DFT results

[transition-state theory on r2SCAN+rVV10] a-SiO2 with a surface OH coverage of 4.1 per nm², reaction [C2H3O2]* + MoOCl4 → Cl* + [C2H3O2]MoOCl3 at a full inhibitor layer of acetic acid (bound by AcOH + OH* → C2H3O2* + H2O; 3.4 per nm²), less one molecule per cell,, 1.45 nm² supercell, gas pressure 10 Pa (remark: not checked against measurements; from a constrained structure, not a true saddle; one patch of a glass that a learned potential made; the slab has a lower form; with estimated vibrations): base-10 logarithm of the per-site net rate in s⁻¹ at 250 °C, assuming no competing reactions = -9.8, base-10 logarithm of the per-site net rate in s⁻¹ at 400 °C, assuming no competing reactions = -7.8, base-10 logarithm of the per-site net rate in s⁻¹ at 550 °C, assuming no competing reactions = -6.4